DFT results

Cl6CsNaPu in #163 by r2SCAN+rVV10 => magnetic moment on the plutonium atom 3.85 μ_B